DFT results

polar Pca2_1 Hf0.5Zr0.5O2(001) slab between the (110) faces of two tungsten electrodes shorted together, 8 cation planes thick, ordered alloy, bcc W strained to fit the film, abrupt single-domain model, polarization counted from cubic fluorite, polarized from bottom to top, with one added O atom in the top electrode, one per 79 Å², neutral cell, planes counted from the interface that the polarization points away from by r2SCAN+rVV10 (remark: not checked against measurements) => defect-induced band shift relative to the Fermi level in cation plane 1 0.00 eV, defect-induced band shift relative to the Fermi level in cation plane 2 0.00 eV, defect-induced band shift relative to the Fermi level in cation plane 3 0.00 eV, defect-induced band shift relative to the Fermi level in cation plane 4 0.00 eV, defect-induced band shift relative to the Fermi level in cation plane 5 0.00 eV, defect-induced band shift relative to the Fermi level in cation plane 6 -0.01 eV
amorphous oxide of In and Ga in the atomic ratio 2:1, H atom (neighbours In at 1.88 Å (which has 5 O), In at 2.07 Å (5 O); nearest O at 2.55 and 2.58 Å) at an O vacancy holding one H (charge -1; as H on metal; the missing O was bonded to 4 In; nearest metals In at 2.1 Å, In at 2.2 Å, In at 2.3 Å, In at 2.4 Å and Ga at 2.7 Å) by HSE06 on r2SCAN geometries (remark: such values missed their lab check, which had only other elements; a learned potential made the glass; it may ionize in a larger cell; metals trap two of the electrons, and in HSE06 such forms are almost never as stable as charge +1; the sign means little, as η is near 1) => quadrupole coupling C_Q of ²H 0.033 MHz, field-gradient asymmetry η 0.98
isolated slab with 6 metal-atom layers built from bulk antipolar Pbca ZrO2 in the (100) orientation, indexed on a 10.1 × 5.3 × 5.1 Å cell, with 1 NH3 taken up on each face per 27 Å² cell by HSE06 on r2SCAN+rVV10 geometries (remark: not checked against measurements; the bare film is only metastable) => energy change from the bare film (per NH3 taken up, negative if favorable) -1.288 eV
Bi_Zr substitutional defect in amorphous Zr41Si11N48, mean over sites by r2SCAN (remark: not checked against measurements; a learned potential made the glass; some hops differ from the host atom's; sites were chosen for an easy hop of the host's atom) => binding energy to a neighbouring Zr vacancy (positive if they attract) -0.23 eV